Calculated properties

* trigonal HfRbCsF$_6$ in P3m1: HSE06@PBE computed smallest direct gap 9.215 eV
* rock-salt NaBr in Fm-3m, +0.75% biaxial strain in the (111) plane: GW (G0W0 from PBE) computed smallest direct gap 6.426 eV [experiment: unstrained NaBr (NaCl structure, Fm-3m): band gap 7.5 eV]
* SnSiO4 in F-43m, on the lattice of GeSiO4: PBE0@PBE computed smallest direct gap 6.903 eV
* B1 lithium fluoride: GLLB-SC computed smallest direct gap 14.64 eV [experiment: band gap 13.6 eV (NaCl structure)]